Simulation summary

| Compound | Case | Method | Remark | Result |
|---|---|---|---|---|
| AlN (aluminum nitride) | Sc_Al–V_N center, charge -2, spin 1/2, about C1 symmetry, nucleus: N with 4 Al at 1.86 to 1.97 Å, 3.53 Å from the atom with the most spin | HSE06 | - | ¹⁴N A-tensor eigenvalue of smallest magnitude 24.0 MHz; ¹⁴N A-tensor eigenvalue of intermediate magnitude 24.1 MHz; largest-magnitude principal component of the nitrogen-14 hyperfine interaction 30.8 MHz; core-polarization contribution to the ¹⁴N isotropic hyperfine coupling constant -1.77 MHz |
| zinc blende GaN with P on 4.17% of the anion sites | stress-free, Ga48P2N46 cell | PBEsol | not checked against measurements | energy above the wurtzite phase 11.8 meV per formula unit |